{"compound": "cubic Rh", "space_group": "Fm3̄m, #225", "system": "under (111)[11̄0] shear, all other stress components relaxed", "method": "r2SCAN", "shortest Rh–Rh bond length at peak stress among bonds present in the unstrained crystal [Å]": 2.6, "length of the longest original Rh–Rh bond at the stress maximum [Å]": 2.89}